{"compound": "BaAu₂Zn₂(112) surface", "space_group": "P4/nmm", "method": "r²SCAN+rVV10", "E_vac − EF [eV]": 3.21}
{"compound": "Nb₂Co₃Ge(101̄0) surface", "space_group": "P6₃/mmc", "method": "r²SCAN", "E_vac − EF [eV]": 4.67}
{"compound": "C16 Zr₂Ni(310) surface", "space_group": "I4/mcm", "system": "spin-unpolarized", "method": "r²SCAN+rVV10", "E_vac − EF [eV]": 3.80}
{"compound": "K₂NaAu₄(0001) surface", "space_group": "R3̄m", "method": "r²SCAN+rVV10", "E_vac − EF [eV]": 1.83}
{"compound": "ZrCoCu(103) surface", "space_group": "Imma", "method": "r²SCAN", "E_vac − EF [eV]": 4.07}
{"compound": "CaAl₂Ge₂(101̄1) surface", "space_group": "P3̄m1", "method": "r²SCAN", "E_vac − EF [eV]": 3.55}
{"compound": "NiPt3Si4", "space_group": "P21/m", "system": "(10-2) surface, no spin", "method": "r²SCAN", "E_vac − EF [eV]": 4.98}
{"compound": "TaTe₅(041) surface", "space_group": "Cmcm", "method": "vdW-DF3-opt2", "E_vac − EF [eV]": 4.53}
{"compound": "Mn₅Fe₅Si₆(010) surface", "space_group": "Amm2", "method": "r²SCAN", "E_vac − EF [eV]": 4.89}
{"compound": "Al₄Si(121) surface", "space_group": "I4/m", "method": "r²SCAN", "E_vac − EF [eV]": 4.03}
{"compound": "ScAg2", "space_group": "I4/mmm", "system": "(103) surface", "method": "r²SCAN+rVV10", "E_vac − EF [eV]": 4.06}
{"compound": "Ca₃Zn₃Ga₂(021) surface", "space_group": "Cmcm", "method": "r²SCAN", "E_vac − EF [eV]": 3.01}